Relaxed structures from a DFT study of the aqueous cleavage of the Si-C bond of Si(OH)3-CH3 (a cluster model of a low-k organosilicate) by water; no further explicit waters

They can include metastable forms and fragments. Learned potentials proposed many of the starting structures.

The reactants' complex (1 C, 8 H, 4 O and 1 Si atoms, singlet), relaxed in B3LYP-D4 in a continuum of water:
14
pbc="F F F"
O 0.971 1.312 0.903
Si -0.293 0.858 -0.064
O -1.324 2.127 -0.314
O -1.278 -0.215 0.689
C 0.469 0.214 -1.615
O -0.177 -2.601 1.384
H 0.774 1.666 1.784
H -0.964 2.927 -0.724
H -0.884 -1.086 0.949
H 1.094 0.984 -2.097
H -0.309 -0.098 -2.33
H 1.108 -0.657 -1.399
H 0.408 -2.923 0.679
H 0.405 -2.508 2.156

The products' complex (1 C, 8 H, 4 O and 1 Si atoms, singlet), relaxed in B3LYP-D4 in a continuum of water:
14
pbc="F F F"
O -0.351 0.366 -1.683
Si 0.136 -1.012 -0.951
O 0.079 -2.322 -1.93
O -0.833 -1.491 0.276
C -0.239 1.825 1.709
O 1.647 -0.612 -0.475
H -1.241 0.398 -2.065
H 0.564 -2.298 -2.768
H -0.968 -0.888 1.022
H 0.349 2.304 0.913
H 0.291 0.929 2.066
H -1.222 1.533 1.311
H -0.375 2.527 2.544
H 2.163 -1.259 0.029

An intermediate (1 C, 8 H, 4 O and 1 Si atoms, singlet), relaxed in B3LYP-D4 in a continuum of water:
14
pbc="F F F"
O -1.34 0.362 2.255
Si -0.223 0.861 1.208
O -0.978 1.127 -0.164
O 1.253 1.091 1.534
C 0.181 -2.118 0.037
O 0.249 1.836 -2.336
H -1.077 0.162 3.169
H 0.803 2.625 -2.214
H 0.862 1.149 -2.646
H 0.561 -1.837 1.032
H 0.456 -3.167 -0.149
H 0.637 -1.482 -0.735
H -0.913 -2.018 0.006
H -0.471 1.409 -0.996
